When HfSc7As4 [I-42m, tetragonal] is calculated with DFT (r2SCAN), the volume is 19.9 Å³/atom.
When Sc3Zn4SnSi [P-6, hexagonal] is calculated with DFT (r2SCAN), the energy of formation is -0.54 eV/atom.
We ran PET-MAD-S 1.6 (machine-learned potential) on LaAu4 [I4/mmm, tetragonal] and found that its energy of formation is -0.60 eV/atom.
We ran DD-RSH-CAM on a neutral F interstitial in LiBaP [P63/mmc] (24-atom cell) and found that its theoretical widest gap near the Fermi level is 1.409 eV and its theoretical gap between filled and empty levels is 0.000 eV.